Computed values

BaCaHf2O6 (P4/mmm), at 9 GPa by PBE => average volume per atom 14 Å³/atom
InAu3Se2 (No. 47) by PET-OMAD-S (machine-learned potential) (remark: doubtful: it relaxed to a cell whose proportions differ from the given one's by over 8%) => average volume per atom 25 Å³/atom
Sn4SSeTe2 (No. 6) by r2SCAN+rVV10 => calculated bandgap energy 0.6 eV
AgSbOS (No. 156) by PBE+D3(BJ) => calculated bandgap energy 0.0 eV